Simulation summary

Cd2MgTe3 [P6_3mc] | AM05 | G_VRH: 12.10 GPa | polycrystalline Young's modulus (Hill): 32.61 GPa | elastic stiffness c11: 53.70 GPa | elastic stiffness c12: 29.31 GPa | elastic stiffness c13: 23.67 GPa